Simulation summary

| crystal | system | theory | remark | formation energy in charge state -1 [eV] |
|---|---|---|---|---|
| interstitial Cl in amorphous In-Ga-Zn oxide (In:Ga:Zn = 3:2:1) | at a site where it rests at charge -1 as a chloride ion, with Cl bonded to In at 2.59 Å, In at 2.86 Å, Fermi level at the conduction band minimum, against ½Cl2 | DD-PBE0 | a learned potential made the glass; not checked against measurements; one site in one model; includes a lasting rearrangement of the glass | -0.47 |